DFT results

1. P<sub>5</sub>Ta<sub>3</sub> (Cmcm), +3% (010) biaxial strain, out-of-plane dimension fixed: HISS+SOC density of states within about 0.4 eV of the Fermi level 0.353 states/eV per atom, energy relative to the unstrained cell 20.77 meV/atom, mean in-plane stress, positive in tension 5.572 GPa